Calculated properties

Task: estimate the r2SCAN result for Cd6S2Se3Te (Pm, no. 6) (uniaxial strain ε = -1.6% along [001]).
Answer: orientationally averaged effective hole mass (harmonic average) 0.306 m_0, energy difference ΔE with respect to the unstrained lattice 1.507 meV per atom and stress along the uniaxial loading direction (positive for tension) -0.927 GPa

Task: estimate the SCAN result for LaY4LuO9 (Cm) (remark: doubtful: it includes the strain energy of another functional's geometry).
Answer: ΔE_f -3.87 eV/atom

Q: What does WC give for Cu3SbS4 (P-43m, no. 215) (-2% biaxial strain parallel to (110))?
A: The mean density of states in a window of roughly ±0.2 eV centred on E_F is 0.209 states/eV per atom.

Q: What does PBEsol give for intermetallic UPd2Pb2 (I4/mmm, no. 139)?
A: The volume is 22.7 Å³ per atom.

Task: estimate the PBEsol+DMFT result for C6Br4O6Ru2 (C2/m, no. 12) (at p = 8 GPa).
Answer: largest lasting magnetic moment of any d shell in the paramagnetic regime 0.000 μB and highest instantaneous on-site magnetic moment of the d electrons 1.409 μB

Task: estimate the rev-vdW-DF2 result for Al6Te2Se3S (P3m1, no. 156) (-2% biaxial strain parallel to (0001)).
Answer: volume 25.7 Å³ per atom

Q: What does r2SCAN+D3(BJ)-ATM give for monoclinic Cu2SiS3?
A: The orientationally averaged effective hole mass (harmonic average) is 0.712 m_0.

Q: What does r2SCAN+D3(BJ) give for HfPt2S2Se4 (Cm, no. 8)?
A: The volume is 21.8 Å³ per atom.